Calculated properties

[r2SCAN+rVV10//rev-vdW-DF2] adsorbed SiH2I2 on the Si-terminated (111) surface of CoSi2 at a preadsorbed Si coverage of 16.1 atoms nm⁻², cell cross-section 1.12 nm^2 (remark: the same calculation in rev-vdW-DF2 missed its lab check on clean surfaces): adsorbate binding energy (negative = attractive) = -0.52 eV, adsorption energy penalty vs. the clean surface (positive = weaker binding) = 0.01 eV
[rev-vdW-DF2//r2SCAN+rVV10] Fe(acac)3 adsorbed on hydroxylated α-Al2O3(0001), with 15.3 bridging OH per nm², coverage 0.73 per nm², intact (remark: not checked against measurements): electronic adsorption energy ΔE_ads, exothermic negative = -1.15 eV